Simulation summary

Calculations on a (01-12)-oriented surface of boron subphosphide in R-3m (outermost layer B, subsurface 2 B) with r2SCAN yield a surface relaxation Δz of the outer B atoms (relative to the slab center, outward positive) of -0.14 angstrom.
Calculations on a random alloy of Zr0.25Mo0.75Se2 in R3m with r2SCAN+rVV10 yield a mean absolute spin magnetic moment within Mo atomic spheres of 0.13 μB.
Calculations on a (100)-oriented surface of calcium cyanamide in Pnma (outermost layer N, subsurface C, from the bulk band edges) with HSE06 yield an E_vac − E_VBM of 6.04 eV.
Calculations on the (100) surface of Ag2HgGeTe2Se2 in C2 (ending in Ag over Te) with r2SCAN+rVV10 yield a surface relaxation Δz of the outer Ag atoms (relative to the slab center, outward positive) of -1.18 angstrom.
With r2SCAN+rVV10, we obtain for a (021)-oriented surface of Ba3O in Cmme (outermost layer Ba, subsurface Ba and Ba) a surface relaxation Δz of the outer Ba atoms (relative to the slab center, outward positive) of 0.02 angstrom.
Calculations on F on O's site next to N on O's site in wurtzite ZnO in P63mc with HSE06 yield a magnetic moment (q = +1) of 1 μB and a magnetic moment (q = 0) of 0 μB.
Calculations on the v_{Al}–N_{O} complex in rhombohedral lanthanum aluminate in R-3c with HSE06 yield an E_bind (energy cost of separating the pair) for neutral pair from neutral constituents of 4.11 eV.
With HSE06, we obtain for the point defect N_{C} in 10H-silicon carbide in P3m1 (site 1a: 0 0 0.68) a (0/+) thermodynamic transition level above the valence band edge of 2.84 eV and a donor ionization energy (0/+) of 0.07 eV. Experiment gives SiC (4H, P63mc) a defect level below the conduction band of 0.033 eV (single crystal, for N, donor, activation energy) and a defect level below the conduction band of 98 meV, or 0.098 eV (single crystal, for N, donor, cubic site, N_D 3.8e18 cm-3, Hall effect).
With r2SCAN+rVV10 with HSE06 band edges, we obtain for interstitial Se in CdZn3Se4 in Amm2 an emission linewidth at 300 K for electron capture by the +1 charge state of 0.31 eV.
Calculations on O vacancy in TiSnO4 in Cm (site 2a at 0.12 0 0.78) with r2SCAN with HSE06 band edges (remark: further charges may be stable) yield a zero-phonon line for hole capture in charge state +1 of 3.20 eV, a structural relaxation energy after a defect of charge +1 captures a hole of 0.87 eV, a mean phonon energy of the q → q + 1 hole-capture transition with q = +1 of 77 meV, a lower bound on the Huang–Rhys factor S for hole capture in charge state +1 of 11.4, a classical activation barrier to radiationless hole capture at a centre of charge +1 of 1.54 eV and a PL peak position for radiative hole capture by the +1 charge state of 2.32 eV.
Calculations on the point defect Ni_{Li} in spodumene (LiAlSi2O6) with r2SCAN with HSE06 band edges (remark: further charges may be stable) yield a (3-/-) thermodynamic transition level above the valence band edge of 6.43 eV and a (3-/-) thermodynamic transition level below the conduction band edge of 1.11 eV.
With r2SCAN, we obtain for the neutral point defect v_{S} in Chevrel-phase Mo3S4 (Wyckoff position 6c at (0, 0, 0.22), S-rich limit) an unrelaxed E_form of 2.93 eV and a ΔM_tot of 0.0 μB.